{"compound": "In2SbPS6", "space_group": "Pmn21", "method": "DFT (r2SCAN)", "m_e* [m0]": 0.56}
{"compound": "In6AlP7", "space_group": "I-4m2", "method": "DFT (r2SCAN)", "m_e* [m0]": 0.10}
{"compound": "BaH2CdO2Cl2", "space_group": "P3m1", "method": "DFT (r2SCAN)", "m_e* [m0]": 0.47}
{"compound": "LiCa2BiO", "space_group": "P4/mmm", "method": "rMS-RPBEl", "m_e* [m0]": 0.15}